Within DFT (r2SCAN), an O atom (neighbours Ga at 1.81 Å (which has 5 O), Zn at 2.00 Å (5 O), In at 2.06 Å (6 O), Zn at 2.45 Å (5 O); 2.5 Å from the defect) at interstitial H (charge -1; as H on metal; nearest metals Zn at 1.7 Å, Ga at 1.8 Å, Zn at 2.2 Å, Ga at 2.9 Å and Ga at 3.1 Å) in amorphous InGaZnO4 of low density (5.53 g/cm³) (remark: not checked against measurements; a learned potential made the glass; usually not the lowest form at this charge; without the cell's charged background, about 0.2 eV higher per unit of positive charge; with the core hole its sign may differ) is found to have an initial-state O 1s binding-energy shift (relative to its element's mean in the defect-free film) of -0.52 eV and an initial-state O 1s binding-energy shift (relative to the same atom without the defect) of -0.40 eV.
Within r²SCAN+rVV10, the reaction SiH3CH3(g) → SiH2CH3* + H* (dissociative adsorption; SiH2CH3 goes to the C atom and H to the Si atom) at an atom of a step's edge and the lower terrace's nearest (bare Si and bare C) on otherwise H-covered 4H-SiC(000-1) with bilayer steps (2.62 nm² cell) (remark: not checked against measurements) is found to have an adsorption energy before reaction (negative if bound) of -0.60 eV, a reaction energy (from the separated reactants to the product) of -2.66 eV and a reaction energy (from the separated reactants to the product, at the best site found) of -3.36 eV.
One NO molecule in fluorosilicate glass (SiOF) with 7% F (modelled as Si36F8O68) (at one cell's bottleneck, in a ring of 11 Si and 11 O atoms, centred 2.02 Å from the nearest atom of the undisturbed glass, closest contact O to F 2.61 Å) was studied in r²SCAN+rVV10 (remark: not checked against measurements; the glass is a bond-switching model; the search can miss sites where the gas takes an electron or reacts), where its barrier to permeation (highest point of the easiest path through the glass, relative to the free gas) equals 0.30 eV, its barrier to diffusion (highest point of the easiest path through the glass, relative to the lowest site) equals 0.63 eV and its zero-point correction to the barrier to permeation equals 0.04 eV.
HfCl4 adsorbed on a full inhibitor layer of aniline (bound by aniline + OH* → C6H6N* + H2O; 4.2 per nm²) on Cu2O(100) with a bridging OH density of 5.6 nm⁻², as a model of the native oxide on Cu (in-plane cell area 1.43 nm²) was studied in optB88-vdW//r²SCAN+rVV10 (remark: not checked against measurements; the adsorbed precursor has a lower state, perhaps behind a barrier), where its molecular adsorption energy (negative if bound) equals -0.54 eV.
the reaction CHC(CF3)O* → CC(CF3)O* + H* on Rh(111) was studied in rev-vdW-DF2 (remark: not checked against measurements), where its reaction energy (each species adsorbed separately) equals -0.05 eV.
MoO2Cl2 adsorbed on a full inhibitor layer of benzotriazole (bound by benzotriazole → C6H4N3* + ½ H2; 5.0 per nm²) on TiN(100) (clean surface) (in-plane cell area 1.78 nm²) was studied in optB88-vdW//r²SCAN+rVV10 (remark: not checked against measurements; its electronic state is in doubt), where its molecular adsorption energy (negative if bound) equals -0.56 eV.
An As dopant on a N site in zinc-blende boron nitride was studied in DD-RSH-CAM, where its distance from the As atom to its nearest neighbour, B (charge +2) equals 1.83 Å, its displacement of the As atom from the lattice site (charge +2) equals 0.10 Å, its distance from the As atom to its nearest neighbour, B (charge +1) equals 1.82 Å and its displacement of the As atom from the lattice site (charge +1) equals 0.04 Å.
Within DFT (r2SCAN), the O-P pair (interstitial O and P on Al's site) in Al (Fm-3m) (108-site supercell, 4.57 Å apart, sharing 1 host neighbour, O beside 4 Al) is found to have a displacement of P off the lattice site of 0.24 Å.
Within HSE06 ΔSCF on r²SCAN geometries, a vanadium dopant on a Si site in quartz (silicon dioxide) (P3221, trigonal) (charge +1, atom: Si with 4 O at 1.60 to 1.68 Å, 3.2 Å from the defect) (remark: such values missed their lab check; the frozen core may make Si's shifts 10 to 20% too large) is found to have a core-level Si 2p binding-energy shift (relative to the perfect crystal) of 0.99 eV.
A free-standing 0.45 nm diameter [001] nanowire of TiAl (P4/mmm) (indices of the four-atom cell, 4 atoms per repeat, as Al2Ti2) was studied in PBEsol on rescaled r²SCAN geometries, where its largest atomic magnetic moment equals 0.89 μB, its lowest atomic magnetic moment (negative if opposed to the largest) equals -0.01 μB and its net sum of the atomic magnetic moments (per 4-atom cell) equals 1.76 μB.
An O atom (neighbours Zn at 1.87 Å (which has 3 O), Zn at 2.00 Å (5 O), Zn at 2.01 Å (4 O), In at 2.26 Å (6 O); 3.16 Å from the defect) at an O vacancy (charge 0; the missing O was bonded to 1 In and 3 Zn; nearest metals Zn at 1.7 Å, Zn at 1.8 Å, In at 2.0 Å, Zn at 2.4 Å and In at 3.3 Å) in amorphous indium zinc oxide with an atomic In:Zn ratio of 1:3 (convolved with a 1 eV broadening function, energies calibrated on the observed peak of ZnO) was studied in LAK with a full core hole on r²SCAN geometries (remark: not checked against measurements; a learned potential made the glass), where its peak cross-section of the O K-edge absorption (1st of 3 peaks) equals 1.06 Mb, its peak cross-section of the O K-edge absorption (2nd of 3 peaks) equals 0.67 Mb and its peak cross-section of the O K-edge absorption (3rd of 3 peaks) equals 0.67 Mb.
Within ωB97M-V//ωB97X-D3(BJ), the gas-phase dissociative ionization e⁻ + AlH(OtBu) → Al(OtBu)⁺ + H + 2 e⁻ (remark: not checked against measurements) is found to have a thermochemical threshold energy at 0 K of 9.88 eV.
Within DD-r²SCAN, an Ir dopant on an Al site in α-aluminum oxide (R-3c, rhombohedral) (spin state with total moment 3 μB for defect charge +3 and 2 μB for defect charge +2) (remark: such values missed their lab check) is found to have a relaxation energy (charge +3, from the geometry of charge +2) of 1.04 eV, a Huang Rhys factor (charge +3, from the geometry of charge +2) of 13, an effective phonon energy (charge +3, along the +3/+2 configuration coordinate) of 69 meV, a relaxation energy (charge +2, from the geometry of charge +3) of 1.07 eV, a Huang Rhys factor (charge +2, from the geometry of charge +3) of 13 and an effective phonon energy (charge +2, along the +3/+2 configuration coordinate) of 70 meV.
Within rev-vdW-DF2, the reaction HCN* → CH* + N* on Ni/Si-terminated NiSi(010) (axes b < a < c) is found to have a C-N distance in the transition state (breaking bond) of 1.93 Å, a magnitude of the transition state's imaginary frequency (rigid slab) of 388 cm-1, a net Bader charge on the adsorbate in the transition state of -2.36 e and a zero-point correction to the forward barrier of -0.07 eV.
the elementary step SiHCl2* → SiHCl* + Cl* on the Si-terminated (210) surface of TiSi (cell with b < c < a) was studied in harmonic transition-state theory on r²SCAN+rVV10//rev-vdW-DF2 (remark: the same calculation in rev-vdW-DF2 missed its lab check on barriers), where its log10 of the forward rate constant in s⁻¹ (200 °C) equals 10.9, its log10 of the forward rate constant in s⁻¹ (300 °C) equals 11.2, its log10 of the forward rate constant in s⁻¹ (400 °C) equals 11.5 and its log10 of the backward rate constant in s⁻¹ (300 °C, per site at unit coverages) equals 10.4.
Within RPBE on rescaled r²SCAN geometries, a free-standing 1.33 nm thick (111) film of Ir (Fm-3m) (6 atomic layers, 300 K, current along [1-21]) (remark: not checked against measurements) is found to have a ballistic conductance per width (Fermi level shifted by -0.2 eV) of 30.8 G₀/nm, a ballistic conductance per width (Fermi level shifted by -0.1 eV) of 30.7 G₀/nm, a ballistic conductance per width (Fermi level shifted by +0.1 eV) of 30.0 G₀/nm and a ballistic conductance per width (Fermi level shifted by +0.2 eV) of 27.8 G₀/nm.